* Mg2Pt4Pd2B (I4/mmm, no. 139), (101) slab, 18.6-Å-thick slab: DFT (PBEsol) density of states within about 0.2 eV of the Fermi energy 0.537 states/eV per atom
* CaTi2IrO8 (Cmmm), neutral Ir-on-Ti antisite, 24-atom cell: LAK density of states within about 0.4 eV of the Fermi energy 0.390 states/eV per atom
* Y3Ir2NiAl3 (P31m), neutral Y vacancy, 27-atom cell: vdW-DF-cx density of states within about 0.4 eV of the Fermi energy 0.620 states/eV per atom
* TiPt5Au3 (Imm2, no. 44): EAM (force field) bulk modulus B_0 207 GPa
* MnFe2Ge (Fm-3m), (110) surface, 4.0 Å film: DFT-LDA E_vac − E_F 3.82 eV
* YNi2Ge (P6_3/mmc, no. 194): r2SCAN+rVV10 density of states within about 0.2 eV of the Fermi energy 0.594 states/eV per atom
* Cs5CuO2Te (P4/mmm, no. 123), Hg substitutional on Cu (Hg_Cu), site fraction 1/4: DFT (PBEsol) ΔE_sub 1.20 eV
* Rb2KAt3 (P-3m1, no. 164), (11-20) slab, 7.8-Å-thick slab: DFT (PBEsol) surface energy σ 0.17 J/m²
* CaZnSi2N4 (I-4, no. 82), neutral vacancy on the Ca sublattice (V_Ca), relative to the pure elements, supercell of 40 atoms: PET-OMat-S (machine-learned potential) ΔE_f 5.61 eV
* Mg2Pb2SnS5 (R3m, no. 160): DFT (PBEsol) cell volume per atom 22.0 Å³/atom
* Mn3P (Cmcm, no. 63), (001) slab, 6.9-Å-thick slab: DFT (PBEsol) (remark: not the ground state; doubtful) surface energy σ 2.67 J/m²
* Cs2AgAuCl4F2 (Fmmm): SevenNet-l3i5+D3(BJ) (machine-learned potential) Γ-point frequency of the computational cell's topmost phonon branch 416.6 cm^-1
* Ba2As3P3 (Cm): RPA@r2SCAN E_form -0.74 eV/atom
* LiTl2TiCl6 (P-3m1, no. 164), (10-10) slab, 5.9-Å-thick slab: MS-PBEl (remark: doubtful: it includes the strain energy of another functional's geometry) surface energy σ 0.03 J/m²
* ZrPdSb (Pnma, no. 62): DFT-LDA density of states within about 0.4 eV of the Fermi energy 0.520 states/eV per atom
* RhCu8 (I4/mmm, no. 139): r2SCAN meta-GGA calculated bandgap 0.00 eV